DFT results

We ran B3LYP-D4/C-PCM on the first intermediate in the aqueous cleavage of the Si-Sb bond of SiF3-SbH2 (a cluster model of antimony-doped silicon) by water (3 further explicit waters, in pure water, associative path; at this point: adduct) and found that its Si-Sb distance (bond to the leaving group) is 2.601 Å, its Si-O distance (new bond) is 1.697 Å and its angle between the new bond and the bond to the leaving group is 126 degrees.